Simulation summary

monoclinic Sn₂ZrF₈ in No. 12, two-dimensional structure, thickness 1 layer by r2SCAN+rVV10 => calculated smallest direct gap 4.894 eV
HgTlCl, film, in (100) orientation,, roughly 9 angstroms thick, using the ordered phase's crystallographic axes, outermost chlorine atoms replaced by fluorine by HISS => calculated smallest direct gap 2.289 eV